First-principles data

With r²SCAN, we obtain for RhPt2Cu (space group No. 65) a shear modulus of 106 GPa and a Young's modulus of 279 GPa. Calculations on Sr2Ru2Al2B (space group I4/mmm) with r²SCAN yield a shear modulus of 41.9 GPa and a Young's modulus of 97.7 GPa. With r²SCAN, we obtain for LiCdAl3Si3O12 (space group No. 147) a shear modulus of 39 GPa and a Young's modulus of 103 GPa. Calculations on BiCu2SbS4 (space group No. 8) with r2SCAN+D4 yield a shear modulus of 22 GPa and a Young's modulus of 56 GPa.